Simulation summary

Ba3CaSe4 (Cmmm, #65), at 600 K by r2SCAN+rVV10 -> cutoff frequency for 50% of the phonon heat transport 37 cm-1, cutoff frequency for 90% of the phonon heat transport 80 cm-1
LaPd2Ge2 (I4/mmm) by DFT (r2SCAN) -> dν/dP of the highest-wavenumber mode 5.5 cm-1/GPa, γi of the highest-frequency mode 2.84, min. Grüneisen γ (modes ≥ 50 cm-1) 1.8, volumetric elastic modulus 113 GPa
HgIn4As4Se (R3m), at 300 K by r2SCAN+rVV10 -> median MFP of heat-carrying phonons 26 nm, median heat-carrier speed 1.6 km/s, median τ of heat-carrying phonons 16 ps
InSbSe4 (P2/m, #10), hole-type charge carriers by r2SCAN with spin–orbit coupling (remark: The undoped crystal's own electrons and holes change the coefficient by 10 μV/K or more up to 10²⁰ per cm³ at 300 K, up to 10²¹ at 600 K and up to 10²¹ at 900 K, and the second set's often at heavier doping and lower temperature too. Those values, of which some even have their sign reversed, hang on the overlap, and on giving electrons and holes the same relaxation time. r2SCAN can close a real gap. HSE06 gives these bands a gap of 0.11 eV) -> (PF/τ)_max (300 K) 6.4 ×10¹⁰ W/(m K² s), (PF/τ)_max (600 K) 14 ×10¹⁰ W/(m K² s), (PF/τ)_max (900 K) 16 ×10¹⁰ W/(m K² s)